According to GGA-PBEsol, TaMo2 (I4/mmm) (lattice parameters set to WMo2 values) has an elastic Debye temperature θ_D of 415.6 K.